compound  case  method  remark  result
substitutional N on the O site in amorphous Ga-Zn-O (Ga:Zn = 1:1)  mean over 3 sites with 1 Ga + 3 Zn around the defect's anion, Fermi level at the conduction band minimum, against ½N2 and ½O2  DFT-HSE06  a learned potential made the glass; not checked against measurements, and a related check on crystals missed; a single hole may be bound too weakly  defect formation energy, q = 0 4.80 eV
Mg on Hf's site near the interface of monoclinic HfO2(001) on amorphous SiO2  1.2 Å into the monoclinic HfO2 from interface 2, at a site bonded to 7 O, Fermi level at the VBM of monoclinic HfO2, against hcp Mg and hcp Hf  DFT-HSE06  one site in one model; a hybrid's energy for a metal is a doubtful reference; not checked against measurements  formation energy (q = +2) 4.55 eV; formation energy (q = +1) 6.16 eV; formation energy (q = 0) 7.28 eV; formation energy (q = -1) 9.02 eV; formation energy (q = -2) 10.78 eV